{"formula": "Al diffusion along the Σ5 (310)[001] symmetric tilt grain boundary in fcc Rh", "xc": "r²SCAN", "remark": "this method missed its lab check", "energy change on segregation from the lowest-energy site in bulk Rh (negative if energetically favourable) [eV]": -0.14}